{"formula": "the second intermediate in the aqueous cleavage of the Si-C bond of Si(OH)F2-CH2SiH3 (a cluster model of SiC or SiCO) by two HF", "case": "3 further explicit waters, etchant at 1 mol/L, its parts already together, associative path; at this point: adduct", "xc": "B3LYP-D4/C-PCM", "Si–C distance to the leaving group [angstrom]": 1.897}
{"formula": "first transition state in the aqueous cleavage of the Si-C bond of Si(OH)2-CH2 in the ring Si(OH)2CH2(SiH2CH2) (a cluster model of SiC or SiCO) by HF", "case": "3 further explicit waters, etchant at 1 mol/L, associative path; at this point: Si-F forms and H transfer", "xc": "B3LYP-D4/C-PCM", "Si–C distance to the leaving group [angstrom]": 1.886, "magnitude of the imaginary vibrational frequency [cm-1]": 222, "Si-F distance (forming bond) [angstrom]": 2.207, "angle of the bond being formed to the leaving-group bond [deg]": 84}
{"formula": "Si(CH₃)₄ + CH₃CH₂OH → Si(CH₃)₃(OCH₂CH₃) + CH₄ (gas-phase protonolysis)", "xc": "ωB97X-D3(BJ)", "bond length r(Si–C) (reactant 1, reacting bond) [angstrom]": 1.88, "BO_Mayer(Si–C) of the reacting bond in reactant 1": 1.12, "Si Hirshfeld charge (first reactant) [e]": 0.39, "R_H–O (reacting bond in reactant 2) [angstrom]": 0.96, "H–O Mayer bond order in the second reactant (reacting bond)": 0.98}
{"formula": "second transition state in the aqueous cleavage of the Si-C bond of Si(OH)3-C6H5 (a cluster model of a low-k film, as made or after a plasma) by HF2⁻", "case": "3 further explicit waters, etchant at 1 mol/L, associative path; at this point: Si-C breaks and H transfer", "xc": "B3LYP-D4/C-PCM", "Si–C distance to the leaving group [angstrom]": 2.159, "magnitude of the imaginary vibrational frequency [cm-1]": 740}
{"formula": "transition state of the gas-phase reaction CoCp(CO)2 + Si(OH)(OSiH3)3 → Co(OH)(CO)2 + Si(OSiH3)3(cyclo[CHCHCHCHCH])", "case": "singlet path; second reactant: a molecular model of a lone silanol; surface modeled: silica", "xc": "ωB97X-D3(BJ)", "remark": "another of the model's groups binds in the highest saddle, which may lie too low", "Si-C distance (forming bond) [angstrom]": 2.32, "BO_Mayer(Si–C) of the forming bond": 0.38}